compound; system; theory; remark; infrared intensity I_⊥ (per cell, field perpendicular to the surface plane) [km/mol]
(110)-oriented silicon with hydrogen surface termination outside the reaction site; band of the rock of NH2 bonded to Si (one mode per cell) at the reacting site after the step NH3(g) → NH2* + H* (at two bonded surface atoms (bare Si and bare Si)), slab model with a cell area of 1.3 nm²; DFT-PBEsol; "not checked against measurements; the product may have lower forms"; 0.0